First-principles data

Calculations on a Cl atom (bonded to Si; one of 5 alike) of intact adsorbed Si2Cl6 on pristine (010) facet of Pnma NiSi (smallest lattice constant b) (0.89 nm⁻² coverage) with RPBE ΔSCF on r²SCAN+rVV10 geometries (remark: not checked against measurements; the thin slab distorts; the surface is metastable, as it has a lower form; at best metastable, as a reacted form is lower; a charge-transfer final state, so the main line may lie higher) yield a core-level Cl 2p3/2 binding-energy shift (relative to Cl bonded to Si in gaseous Si2Cl6, after adding the adsorbate-free surface's work function) of -1.17 eV.